{"compound": "La5As4Bi", "space_group": "I4/mmm, #139", "system": "(1 1 0) surface, 6.2 Å slab", "method": "HSE06", "remark": "doubtful: it includes the strain energy of another functional's geometry", "E_surf [J m⁻²]": 0.5}
{"compound": "BaNiGa2", "space_group": "R-3m, #166", "system": "(10-10) surface, 6.0 Å slab", "method": "SevenNet-l3i5 (machine-learned potential)", "E_surf [J m⁻²]": 0.7}
{"compound": "ordered W0.5Mo0.5", "space_group": "P4/nmm, #129", "system": "(1 0 0) surface, 4.4 Å slab", "method": "r2SCAN+SOC", "E_surf [J m⁻²]": 3.1}
{"compound": "Hf2NiCu3Al2", "space_group": "P3m1, #156", "system": "(11-20) surface, 8.3 Å slab", "method": "MACE-MPA-0 (machine-learned potential)", "E_surf [J m⁻²]": 1.7}
{"compound": "RhCo2Ni", "space_group": "I4/mmm", "system": "(100) surface, 5.4 Å film", "method": "PBEsol", "E_surf [J m⁻²]": 2.8}
{"compound": "3R-CuAlO2", "system": "(11-20) surface, 10.0 Å slab", "method": "PBEsol+D3(BJ)", "remark": "doubtful: it includes the strain energy of another functional's geometry", "E_surf [J m⁻²]": 2.0}
{"compound": "SrRuGe3", "space_group": "P63/mmc, #194", "system": "(10-10) surface, 10.6 Å slab", "method": "r²SCAN", "E_surf [J m⁻²]": 1.1}
{"compound": "Pd2B", "space_group": "Pnnm", "system": "(010) surface, 10.2 Å film", "method": "MACE-MPA-0 (machine-learned potential)", "E_surf [J m⁻²]": 1.6}
{"compound": "Ba2IrO6", "space_group": "Fm-3m", "system": "(110) surface, 5.7 Å film", "method": "PBEsol", "E_surf [J m⁻²]": 0.4}
{"compound": "Y4BiTe3", "space_group": "I4/mmm, #139", "system": "(1 0 0) surface, 15.3 Å slab", "method": "r2SCAN+SOC", "remark": "doubtful: it includes the strain energy of another functional's geometry", "E_surf [J m⁻²]": 0.4}
{"compound": "MgAuZn2", "space_group": "I-4m2", "system": "(100) surface, 12.2 Å film", "method": "PET-MAD-S 1.6 (machine-learned potential)", "E_surf [J m⁻²]": 1.0}
{"compound": "Ga3PAs2", "space_group": "Cmc21, #36", "system": "(1 1 0) surface, 11.6 Å slab", "method": "HSE06", "E_surf [J m⁻²]": 0.6}